{"compound": "Mg2SnZn3S3Se3", "space_group": "No. 157", "system": "(10-10) surface, d_slab = 12.1 Å", "method": "LDA", "calculated bandgap energy [eV]": 1.4}
{"compound": "alpha-PbO", "space_group": "P4/nmm", "system": "sheet, 1 layer", "method": "revPBE", "calculated bandgap energy [eV]": 2.6, "experimental value": "bulk PbO (tetragonal, P4/nmm): band gap 1.9 eV (indirect)"}